Calculated properties

AgGeSiTe$_4$ (P2/c) was studied in r2SCAN+rVV10, where its net magnetic moment μ equals 0.00 μ_B/atom.